* bare Ru(0001) surface, HfCl4 adsorbed on a full inhibitor layer of 1,2-ethanedithiol (bound by ethanedithiol → C2H5S2* + ½ H2; 3.2 per nm²), less one molecule per cell,, A = 1.57 nm² per cell: r2SCAN+rVV10 closest Cl···Ru contact, Cl of the molecule to Ru of the surface 2.53 angstrom, closest Hf···Ru contact, Hf of the molecule to Ru of the surface 2.62 angstrom, height of the precursor Hf atom above the topmost heavy atom of the undisturbed layer -1.0 angstrom, net molecular charge in the adsorbed state (Bader partitioning) -0.51 e
* disordered RuO2 layer on Ru(0001), with 3.8 OH per nm² (a model of ruthenium's native oxide), HfCl4 adsorbed on a full inhibitor layer of butanethiol (bound by BuSH + OH* → C4H9S* + H2O; 3.8 per nm²), less one molecule per cell,, 1.57 nm² cell: r2SCAN+rVV10 (remark: one patch of a glass that a learned potential made; the reference layer relaxed to a lower form) closest Cl···Ru contact, Cl of the molecule to Ru of the surface 2.52 angstrom, closest Hf···O contact, Hf of the molecule to O of the surface 2.05 angstrom, height of the precursor Hf atom above the topmost heavy atom of the undisturbed layer -2.1 angstrom, net molecular charge in the adsorbed state (Bader partitioning) -0.05 e